| formula | space group | system | theory | remark | result |
|---|---|---|---|---|---|
| L12 Fe3Ge | - | Cd_{Fe} defect, 1 in every 24 substituted | DFT (LDA) | doubtful: it includes the strain energy of another functional's geometry | substitution energy E_sub 1.7 eV |
| WZnN2 | P63/mmc, #194 | - | mBEEF | - | electron band mass 0.45 m_0 |
| In5AlMn6Zr | P-6m2, #187 | - | PET-OMat-S (machine-learned potential) | - | K0 70 GPa |
| Mg3Cd3S2Se4 | Cm | neutral Se vacancy (site 4 of 4), 36-atom cell, from the pure elements | DFT-r2SCAN | - | energy of formation 3.9 eV |
| Hf2Pt3S7Se3 | - | neutral Pt-on-Hf antisite (next to 1 S and 5 Se) in a sheet, 30-atom cell | DFT-HSE06 | doubtful | ionization energy 6.2 eV |
| Mg3Y3Au2Ga | P-62m | neutral Ga interstitial, 27-atom cell, from the pure elements | DFT-PBEsol | - | energy of formation 1.1 eV |
| AlZnCoRh(110) surface | F-43m, #216 | 6.2 Å thick | DFT-HSE06 | - | theoretical bandgap 0.0 eV |
| GeSi7 | P-4m2, #115 | Sn_{Ge} defect, 1 in every 4 substituted | DFT-r2SCAN | - | theoretical widest gap in the density of states around EF 0.635 eV; theoretical occupied-unoccupied gap 0.635 eV |